Simulation summary

At the r2SCAN with spin–orbit coupling level, holes in Y3AlC (space group Pm-3m) (remark: The undoped crystal's own electrons and holes change the coefficient by 10 μV/K or more up to 10²⁰ per cm³ at 300 K, up to 10²¹ at 600 K and up to 10²¹ at 900 K, and the second set's often at heavier doping and lower temperature too. Those values, of which some even have their sign reversed, hang on the overlap, and on giving electrons and holes the same relaxation time. r2SCAN can close a real gap. HSE06 gives these bands no gap) shows a Seebeck coefficient S at T = 900 K and doping concentration 1e+18 cm⁻³ of -22 μV K⁻¹, a Seebeck coefficient S at T = 900 K and doping concentration 1e+19 cm⁻³ of -21 μV K⁻¹, a Seebeck coefficient S at T = 900 K and doping concentration 1e+20 cm⁻³ of -6 μV K⁻¹ and a Seebeck coefficient S at T = 900 K and doping concentration 1e+21 cm⁻³ of 92 μV K⁻¹.

According to r2SCAN with spin–orbit coupling, n-type carriers in orthorhombic Ag2CdSiSe2S2 (space group No. 42) has a Seebeck coefficient S at T = 900 K and doping concentration 1e+18 cm⁻³ of -412 μV K⁻¹, a Seebeck coefficient S at T = 900 K and doping concentration 1e+19 cm⁻³ of -228 μV K⁻¹ and a Seebeck coefficient S at T = 900 K and doping concentration 1e+20 cm⁻³ of -85 μV K⁻¹.

According to r2SCAN with spin–orbit coupling, hole transport in orthorhombic Sr2PdO3 (space group No. 71) (remark: The undoped crystal's own electrons and holes change the coefficient by 10 μV/K or more up to 10¹⁹ per cm³ at 600 K and up to 10²⁰ at 900 K, and the second set's often at heavier doping and lower temperature too. Those values, of which some even have their sign reversed, hang on the gap, and on giving electrons and holes the same relaxation time. r2SCAN usually makes a gap too narrow. HSE06 gives these bands a gap of 2.03 eV) has a Seebeck coefficient S at T = 900 K and doping concentration 1e+18 cm⁻³ of -224 μV K⁻¹, a Seebeck coefficient S at T = 900 K and doping concentration 1e+19 cm⁻³ of -164 μV K⁻¹, a Seebeck coefficient S at T = 900 K and doping concentration 1e+20 cm⁻³ of 283 μV K⁻¹ and a Seebeck coefficient S at T = 900 K and doping concentration 1e+21 cm⁻³ of 225 μV K⁻¹.

At the r2SCAN with spin–orbit coupling level, hole transport in orthorhombic Ag2InF5 (space group No. 63) (remark: The undoped crystal's own electrons and holes change the coefficient by 10 μV/K or more up to 10¹⁸ per cm³ at 900 K, and the second set's often at heavier doping and lower temperature too. Those values hang on the gap, and on giving electrons and holes the same relaxation time. r2SCAN usually makes a gap too narrow. HSE06 gives these bands a gap of 2.94 eV; The holes are so heavy that they may hop rather than move in bands, which the calculation assumes) shows a Seebeck coefficient S at T = 900 K and doping concentration 1e+18 cm⁻³ of 797 μV K⁻¹, a Seebeck coefficient S at T = 900 K and doping concentration 1e+19 cm⁻³ of 618 μV K⁻¹, a Seebeck coefficient S at T = 900 K and doping concentration 1e+20 cm⁻³ of 420 μV K⁻¹ and a Seebeck coefficient S at T = 900 K and doping concentration 1e+21 cm⁻³ of 222 μV K⁻¹.

According to r2SCAN with spin–orbit coupling, hole transport in monoclinic Sn3O4 (space group No. 14) has a Seebeck coefficient S at T = 900 K and doping concentration 1e+18 cm⁻³ of 773 μV K⁻¹, a Seebeck coefficient S at T = 900 K and doping concentration 1e+19 cm⁻³ of 575 μV K⁻¹, a Seebeck coefficient S at T = 900 K and doping concentration 1e+20 cm⁻³ of 376 μV K⁻¹ and a Seebeck coefficient S at T = 900 K and doping concentration 1e+21 cm⁻³ of 178 μV K⁻¹.

At the HSE06 with spin–orbit coupling level, electrons in CaGe2 (space group P63mc) shows a Seebeck coefficient S at T = 900 K and doping concentration 1e+18 cm⁻³ of -70 μV K⁻¹, a Seebeck coefficient S at T = 900 K and doping concentration 1e+19 cm⁻³ of -71 μV K⁻¹, a Seebeck coefficient S at T = 900 K and doping concentration 1e+20 cm⁻³ of -77 μV K⁻¹ and a Seebeck coefficient S at T = 900 K and doping concentration 1e+21 cm⁻³ of -82 μV K⁻¹.

According to r2SCAN with spin–orbit coupling, hole transport in rhombohedral KDyS2 (space group No. 166) has a Seebeck coefficient S at T = 900 K and doping concentration 1e+18 cm⁻³ of 711 μV K⁻¹, a Seebeck coefficient S at T = 900 K and doping concentration 1e+19 cm⁻³ of 513 μV K⁻¹, a Seebeck coefficient S at T = 900 K and doping concentration 1e+20 cm⁻³ of 320 μV K⁻¹ and a Seebeck coefficient S at T = 900 K and doping concentration 1e+21 cm⁻³ of 158 μV K⁻¹.

According to r2SCAN with spin–orbit coupling, holes in Ga2TeSe2 (space group Cc) has a Seebeck coefficient S at T = 900 K and doping concentration 1e+18 cm⁻³ of 657 μV K⁻¹, a Seebeck coefficient S at T = 900 K and doping concentration 1e+19 cm⁻³ of 460 μV K⁻¹, a Seebeck coefficient S at T = 900 K and doping concentration 1e+20 cm⁻³ of 269 μV K⁻¹ and a Seebeck coefficient S at T = 900 K and doping concentration 1e+21 cm⁻³ of 115 μV K⁻¹.

According to r2SCAN with spin–orbit coupling, hole transport in orthorhombic Ba3SrGe2 (space group No. 72) (remark: The undoped crystal's own electrons and holes change the coefficient by 10 μV/K or more up to 10¹⁹ per cm³ at 300 K, up to 10¹⁹ at 600 K and up to 10²⁰ at 900 K, and the second set's often at heavier doping and lower temperature too. Those values, of which some even have their sign reversed, hang on the gap, and on giving electrons and holes the same relaxation time. r2SCAN usually makes a gap too narrow. HSE06 gives these bands a gap of 0.24 eV) has a Seebeck coefficient S at T = 900 K and doping concentration 1e+18 cm⁻³ of -13 μV K⁻¹, a Seebeck coefficient S at T = 900 K and doping concentration 1e+19 cm⁻³ of 27 μV K⁻¹, a Seebeck coefficient S at T = 900 K and doping concentration 1e+20 cm⁻³ of 182 μV K⁻¹ and a Seebeck coefficient S at T = 900 K and doping concentration 1e+21 cm⁻³ of 72 μV K⁻¹.

At the r2SCAN with spin–orbit coupling level, hole transport in trigonal SrVAsO6 (space group No. 163) (remark: The holes are so heavy that they may hop rather than move in bands, which the calculation assumes) shows a Seebeck coefficient S at T = 900 K and doping concentration 1e+18 cm⁻³ of 890 μV K⁻¹, a Seebeck coefficient S at T = 900 K and doping concentration 1e+19 cm⁻³ of 692 μV K⁻¹, a Seebeck coefficient S at T = 900 K and doping concentration 1e+20 cm⁻³ of 494 μV K⁻¹ and a Seebeck coefficient S at T = 900 K and doping concentration 1e+21 cm⁻³ of 296 μV K⁻¹.

According to r2SCAN with spin–orbit coupling, n-type carriers in tetragonal NdSF (space group No. 129) has a Seebeck coefficient S at T = 900 K and doping concentration 1e+18 cm⁻³ of -532 μV K⁻¹, a Seebeck coefficient S at T = 900 K and doping concentration 1e+19 cm⁻³ of -336 μV K⁻¹ and a Seebeck coefficient S at T = 900 K and doping concentration 1e+20 cm⁻³ of -154 μV K⁻¹.

According to HSE06 with spin–orbit coupling, hole transport in boron subarsenide (B6As) has a Seebeck coefficient S at T = 900 K and doping concentration 1e+18 cm⁻³ of 719 μV K⁻¹, a Seebeck coefficient S at T = 900 K and doping concentration 1e+19 cm⁻³ of 523 μV K⁻¹, a Seebeck coefficient S at T = 900 K and doping concentration 1e+20 cm⁻³ of 343 μV K⁻¹ and a Seebeck coefficient S at T = 900 K and doping concentration 1e+21 cm⁻³ of 209 μV K⁻¹.